[DFT (PBEsol)] Cu (Fm-3m), solute Ga on the (111) surface, unreconstructed, with the A step (close-packed, with a square microfacet), on the vicinal (557) surface with terraces 12.4 Å wide, one Ga per 7.6 Å of step, with Ga in place of a top-layer Cu atom in the terrace's middle (remark: converged only to about 0.04 eV): change in the work function from the clean surface's = 0.00 eV